DFT results

Q: What does r2SCAN, from the Fermi surface give for Zr6CoAl2 [P-62m]?
A: The mean plasma frequency is 3.54 eV.

Task: estimate the r2SCAN, from the Fermi surface result for Ru2Y3Si3 [Cmcm].
Answer: mean plasma frequency 2.25 eV

Task: estimate the r2SCAN+rVV10, from the Fermi surface result for Al11Hf4Si [Pmmm].
Answer: mean plasma frequency 4.44 eV

Task: estimate the r2SCAN, from the Fermi surface result for Sc3BC [R-3m].
Answer: mean plasma frequency 2.63 eV

Task: estimate the PBEsol, from the Fermi surface result for ZnSrSi [P63/mmc].
Answer: mean plasma frequency 2.16 eV

Q: What does r2SCAN, from the Fermi surface give for Ti2Nb3S2 [I4/mmm]?
A: The mean plasma frequency is 4.28 eV.

Q: What does r2SCAN, from the Fermi surface give for Ru3Zr10Sc7 [P1]?
A: The mean plasma frequency is 1.31 eV.

Task: estimate the r2SCAN, from the Fermi surface result for Ti2NiCu [Pmm2].
Answer: mean plasma frequency 3.35 eV